DFT results

We ran HSE06 hybrid DFT on monoclinic Hg2AsF6 (#12) (r²SCAN geometry, a < c < b setting) (remark: without dispersion, so weakly bound layers or chains may lie too far apart) and found that its mean Fermi velocity vF is 14.4 ×10⁵ m/s.
We ran rev-vdW-DF2 on solid Mn(SiCl3)(CO)5 (molecular crystal, space group P21/c, 8 formula units per primitive cell) (remark: this method missed its lab check on differences between like compounds; melting and decomposition are ignored; this method overstates metal-organics' vapor pressures, on average over tenfold; a very soft mode may overstate the entropy and pressure; this functional's sublimation energies depend on the pseudopotentials) and found that its base-10 logarithm of the vapor pressure in Pa at -25 °C is -1.3, its base-10 logarithm of the vapor pressure in Pa at 25 °C is 1.6, its base-10 logarithm of the vapor pressure in Pa at 75 °C is 3.7 and its T_sub at a vapor pressure of 1 Torr is 308 K.
We ran r2SCAN+rVV10 on a Zr atom (bonded to 4 Cl and H) of intact adsorbed ZrCl4 on Si(100)-(2×1), with one H on each dimer atom (coverage 0.85 per nm²) and found that its shortest Zr–Cl bond is 2.32 Å, its largest bonded Zr–Cl distance is 2.34 Å, its bonded Zr–H distance is 2.34 Å and its height above the topmost non-hydrogen atom of the adsorbate-free surface is 3.3 Å.
We ran TASK on O-vacancy defect near the interface of an amorphous ZrO2 film on amorphous Al2O3 (d = 0.9 Å from interface 1 into a-Al2O3, first shell 2 Al / 1 Zr) (remark: one site in one model; shallow levels aren't counted; includes a wider rearrangement of the stack; a lower structure may be missing) and found that its equilibrium charge state for EF = E_VBM of a-ZrO2 is 2 e and its stable defect charge for the Fermi level at the bottom of the conduction band of amorphous ZrO2 is 0.00 e.
When silicon dangling bond with two Si neighbors and one O neighbor, near the interface between Si(001) and SiO2 (1.2 Å into the Si from interface 1, total charge 0, reaction: Si• + H2O → Si-OH + H) is calculated with HSE06 + transition-state theory with a kT/h prefactor (remark: one path at one site in one model; the released atom ends up bonded, not free; an end point may not be fully relaxed; more than one step, with one saddle converged; not checked against measurements), the log10(k_reverse [s⁻¹]) at 125 °C, incl. ZPE is -1.5 and the log10(k_reverse [s⁻¹]) at 400 °C, incl. ZPE is 4.6.
When a S dopant on an O site in quartz (silica) (#154) (net spin moment: 1 μB for charge +1, 0 μB for charge 0) is calculated with r2SCAN meta-GGA (remark: such values missed their lab check), the lattice relaxation energy in charge state +1, starting from the relaxed structure of charge state 0 is 0.88 eV, the HR factor, q = +1, starting at the q = 0 geometry is 16, the ħΩ (charge +1, +1/0 configuration coordinate) is 40 meV, the lattice relaxation energy in charge state 0, starting from the relaxed structure of charge state +1 is 1.02 eV, the HR factor, q = 0, starting at the q = +1 geometry is 18 and the ħΩ (charge 0, +1/0 configuration coordinate) is 45 meV.
When an O atom (bonded to 1 Ga and 2 Zn; 1.89 Å from the defect) at interstitial H (charge +1; as a hydroxyl; nearest metals Zn at 2.5 Å, In at 2.7 Å, Zn at 2.8 Å, Ga at 3.0 Å and Zn at 3.0 Å) in In-Ga-Zn oxide (amorphous, 1:3:2 metal atomic ratio) is calculated with LAK on r2SCAN geometries (remark: such values missed their lab check; a learned potential made the glass; the sign means little, as η is near 1), the C_Q (e²qQ/h) of ¹⁷O is -3.45 MHz.
We ran HSE06 on r2SCAN+rVV10 geometries on antipolar orthorhombic Pbca HfO2 (coherent with the (011) plane of the polar phase at +1% biaxial strain, in its own most stable orientation) (remark: not checked against measurements) and found that its theoretical VBM–CBM gap is 6.0 eV.
We ran HSE06 ΔSCF on r2SCAN geometries on an O atom (neighbours Ga at 1.90 Å (which has 4 O), Zn at 1.97 Å (4 O), In at 2.24 Å (5 O), In at 2.28 Å (6 O)) in InGaZnO4 quenched into the amorphous state at 270 K ps⁻¹ (pristine structure from quench run 8) (remark: not checked against measurements; a learned potential made the glass) and found that its core-electron binding energy shift ΔCEBE of O 1s from the O mean in the defect-free film is 0.71 eV.
We ran HSE06 on r2SCAN geometries on an O atom (bonded to 4 In at 2.06 to 2.36 Å) in amorphous In-Ga-Zn oxide (In:Ga:Zn = 3:1:2) (defect-free, quenched sample 6) (remark: such values missed their lab check; a learned potential made the glass) and found that its C_Q (e²qQ/h) of ¹⁷O is 2.17 MHz.
When polar orthorhombic (Pca21) ZrO2 with Gd on 6.25% of the cation sites and compensating vacancies on 1.56% of the O sites ((001) film at -3% biaxial strain, one quasi-random Zr30Gd2O63 cell, uniform polarization reversal through the tetragonal structure) is calculated with r2SCAN+rVV10 (remark: not checked against measurements), the activation barrier for ferroelectric switching is 32.5 meV per formula unit, the ΔE(reversed − initial), same dopant site occupancy is 23.0 meV per formula unit and the spontaneous polarization Ps (half the switched charge along c) is 54.5 μC/cm2.
When RhCp(CO)2 adsorbed on Rh(111) is calculated with optB88-vdW//rev-vdW-DF2 (remark: the same calculation in rev-vdW-DF2 missed its lab check), the adsorption energy ΔE_ads (exothermic negative) is -3.18 eV and the ΔEf [Rh(s), CH4(g), H2O(g), H2(g) reference] is 6.79 eV.
When an isolated neutral Cl–Nb atom pair (interaction energy as a fraction of the bare internuclear repulsion, lowest state identified) is calculated with scalar-relativistic r2SCAN (remark: not checked against measurements), the V(r)/[Z₁Z₂e²/(4πε₀r)] at a separation of 2 Å is -0.000719.
When an O self-interstitial in α-alumina (#167) (net spin moment: 2 μB for charge +2, 1 μB for charge +1) is calculated with HSE06 hybrid DFT (remark: the same atoms are lower as another defect; the spin is unsure; such barriers missed their lab check, and real ones can be far lower), the classical h⁺ capture barrier (CCD curve crossing, q_initial = +1) is 0.28 eV.
When the reaction SiHCl3* → SiCl3* + H* on Si-terminated tetragonal MoSi2(112) precovered with 12.1 O per nm² (1.24 nm² cell) is calculated with harmonic transition-state theory on rev-vdW-DF2 (remark: this method missed its lab check on clean surfaces' barriers; the surface itself rearranges; the layer rearranges into a lower form than its reference; the layer has a lower arrangement that the search missed; may include a further rebuilding of the surface; only an estimate, as no saddle converged), the log10 of the reverse reaction rate per site in s⁻¹ at unit coverages and 300 °C is 1.3.
When an O atom (bonded to 3 Ga; 2.84 Å from the defect) at an O vacancy holding two H (charge +2; as one H on metal and a hydroxyl; the missing O was bonded to 2 Ga and 1 Zn; nearest metals Ga at 1.7 Å, Ga at 2.1 Å, Zn at 2.2 Å, Zn at 3.3 Å and Zn at 3.5 Å) in amorphous Ga-Zn-O with Ga:Zn = 1:1 is calculated with r2SCAN meta-GGA (remark: not checked against measurements; a learned potential made the glass; without the cell's charged background, about 0.2 eV higher per unit of positive charge; with the core hole its sign may differ), the initial-state ΔBE(O 1s) vs. the O mean in the defect-free film is 1.00 eV and the initial-state oxygen 1s core-electron binding energy minus that of the same atom without the defect is 0.13 eV.
When a system of two uncharged Ir atoms in free space (ΔE = E_pair − ΣE_atom, lowest electronic state identified) is calculated with scalar-relativistic r2SCAN (remark: not checked against measurements; lacks spin-orbit coupling, which matters here), the interaction energy at a separation of 1.8 Å is 0.442 eV, the interaction energy at a separation of 2 Å is -3.429 eV and the interaction energy at a separation of 2.2 Å is -4.129 eV.
When an N atom (bonded to 3 F, and to Ti of the surface) of intact adsorbed NF3 on clean (001) face of TiSi2 in the C54 structure (at a coverage of 0.64/nm²) is calculated with r2SCAN ΔSCF on r2SCAN+rVV10 geometries (remark: its lab check passed, but had no case like this; the thin slab distorts; the surface is metastable, as it has a lower form; at best metastable, as a reacted form is lower), the N 1s binding energy (referenced to the Fermi level, calibrated to one measured line) is 405.22 eV.
We ran HSE06 on r2SCAN+rVV10 geometries on a free-standing (011) film of 8 cation layers cut from monoclinic (P21/c) Hf0.5Zr0.5O2 (Hf and Zr in alternate planes, at +3% biaxial strain, bare) (remark: not checked against measurements; the k-mesh can miss a band edge) and found that its ionization energy of the surface with the higher vacuum level is 7.01 eV, its depth of the valence band maximum below the lower of the two surface vacuum levels is 6.95 eV, its electron affinity Eea of the termination with the higher vacuum energy is 1.86 eV, its electron affinity (E_vac − EC), lower-E_vac surface is 1.80 eV and its theoretical VBM–CBM gap (counting any surface states) is 5.2 eV.
We ran r2SCAN + T-matrix and Boltzmann transport on Hf on Si's site in β-Si3N4 (P63/m) (neutral, 1e20 defects/cm³, averaged over directions) (remark: this method missed its lab check; this method makes the pure crystal's conductivity far too high) and found that its 200 K lattice thermal conductivity is 68.9 W/m·K, its 400 K lattice thermal conductivity is 47.7 W/m·K and its 600 K lattice thermal conductivity is 36.7 W/m·K.
When the second transition state in the aqueous cleavage of the Si-O bond of Si(OH)2(O⁻)-OSiH3 (a cluster model of SiO2 in an alkali) by OH⁻ (3 further explicit waters, etchant at 1 mol/L, associative path; at this point: Si-O breaks) is calculated with ωB97M-V/SMD//B3LYP-D4 (remark: continuum solvation is poor at so high a charge), the Wiberg bond index (WBI) for the Si-O bond to the departing group is 0.29, the central Si atomic charge (IAO) is 1.83 e and the IAO charge on the leaving O is -1.09 e.
We ran RPBE//rev-vdW-DF2 on formation of cyclo[CH2CH2CH2CHCH]* and H* from cyclo[CH2CH2CH2CH2CH]* on the Mo(110) facet and found that its activation barrier relative to the adsorbed reactant is 0.30 eV.
We ran r2SCAN meta-GGA on polar Pca2₁ ZrO2 with cation-site fractions of 3.12% Gd and 3.12% Nb (zero stress, single Zr30GdNbO64 SQS, lowest-energy unconstrained switching path found, 32 f.u. reversed) (remark: not checked against measurements) and found that its activation barrier for ferroelectric switching is 31.0 meV per formula unit.
When gaseous BCl(NMe2) (name: chloro(dimethylamido)boron) is calculated with ωB97M-V//ωB97X-D3(BJ), the B 2p weight in the hole orbital created by vertical ionization is 43 %, the B 2s weight in the hole orbital created by vertical ionization is 26 %, the Cl 3p weight in the hole orbital created by vertical ionization is 15 %, the fraction of the orbital vacated by vertical ionization not spanned by the occupied free-atom shells is 8 % and the root-mean-square (RMS) radius of the orbital from which the electron is removed in vertical ionization is 1.6 Å.
When the dissociation of CF3CF2CHF2 into CF3CF2CHF and F in the gas phase (parent molecule: 1,1,1,2,2,3,3-heptafluoropropane) is calculated with PBE0-D3(BJ)//ωB97X-D3(BJ) (remark: not checked against measurements), the bond cleavage energy at 0 K is 4.82 eV.
When cubic Mg3TiNi2 (#227) (r2SCAN-relaxed structure) is calculated with LAK + Boltzmann transport with a constant mean free path (remark: the same calculation in r2SCAN missed its lab check), the apparent carrier density 1/(e·abs(⟨RH⟩)) at 295 K is 2.38 ×10²² cm⁻³ and the ratio of Hall mobility to mean free path (in nm) at 295 K is 1.16 cm2/V·s.
We ran LDA on r2SCAN+rVV10 geometries on a free-standing (111) film of 5 cation layers cut from cubic (fluorite, Fm-3m) CeO2 (with 7 H2O taken up on each face per 51 Å² cell) (remark: the same calculation in r2SCAN+rVV10 missed its lab check) and found that its surface energy γ (mean of both faces, relative to the crystal and free H2O at 0 K) is -1.4 J/m² and its adsorption energy per H2O relative to the bare film (negative if favorable) is -1.086 eV.
When an O atom (bonded to 1 Ga and 3 Zn; 3.26 Å from the defect) at interstitial H (charge +1; as a hydroxyl; nearest metals Zn at 2.5 Å, Zn at 2.7 Å, Zn at 2.8 Å, Ga at 2.8 Å and Ga at 3.1 Å) in amorphous Ga-Zn oxide (Ga:Zn = 1:2) is calculated with HSE06 on r2SCAN geometries (remark: such values missed their lab check; a learned potential made the glass; includes a lasting rearrangement of the glass), the C_Q (e²qQ/h) of ¹⁷O is -2.33 MHz.
We ran r2SCAN ΔSCF on r2SCAN+rVV10 geometries on a surface Ir atom (bonded to H and 9 Ir; 0.1 Å above the adsorbate-free surface's top heavy atom) beside the adsorbed product of the step Pt(MeCp)Me3 → C9H15Pt* + H* (Pt(MeCp)Me3 dissociates at a C-H bond of the ring's methyl) on clean Ir(111) surface (at a coverage of 0.98/nm²) (remark: its lab check passed, but had no case like this; the product may have lower forms) and found that its Ir 4f7/2 binding energy (referenced to the Fermi level, calibrated to one measured line) is 60.58 eV, its Ir 4f7/2 BE shift from the substrate signal is -0.23 eV, its Ir 4f7/2 core-level shift excluding final-state screening, relative to the same line of the substrate is -0.40 eV and its final-state contribution to the Ir 4f7/2 core-level shift relative to the substrate peak is 0.17 eV.
When the reaction AlCpCl2* → AlCpCl* + Cl* on Al-terminated γ-TiAl(110) is calculated with rev-vdW-DF2 (remark: this method missed its lab check; the top lies below the separated reactants or products), the activation barrier relative to the adsorbed reactant is 0.14 eV and the TS energy vs. gas-phase reactant is -1.90 eV.
We ran transition-state theory on HSE06-D3(BJ)//r2SCAN+rVV10 on the reaction MoCl5 → MoCl4* + Cl* at a full inhibitor layer of acetylacetone (enol) (bound by Hacac + OH* → C5H7O2* + H2O; 2.0 per nm²) on a-TiO2 with an OH site density of 4.1 sites/nm² (surface cell area 1.46 nm², p = 10 Pa) (remark: not checked against measurements; from a constrained structure, not a true saddle; in the adsorbed product the ligand only bridges to the surface; one patch of a glass that a learned potential made; the product can fall back, so it assumes a further step that takes 1 s; the top may be a constrained point on the way into the layer; with estimated vibrations) and found that its log₁₀ of the net reaction rate per surface site (s⁻¹) at 250 °C, side reactions ignored is -1.0, its log₁₀ of the net reaction rate per surface site (s⁻¹) at 400 °C, side reactions ignored is -3.9 and its log₁₀ of the net reaction rate per surface site (s⁻¹) at 550 °C, side reactions ignored is -5.8.
We ran harmonic transition-state theory on RPBE//rev-vdW-DF2 on Al(N(CH3)2)2I → Al(N(CH3)2)I + N(CH3)2 (all species adsorbed, Al3Ta(110), Al termination) and found that its log10(k1/s⁻¹), forward step, T = 200 °C is 3.8, its log10(k1/s⁻¹), forward step, T = 300 °C is 5.4, its log10(k1/s⁻¹), forward step, T = 400 °C is 6.6, its log10 of the reverse reaction rate per site in s⁻¹ at unit coverages and 300 °C is 5.2 and its common logarithm of the reaction probability per molecule striking the surface from the gas at 300 °C is -1.6.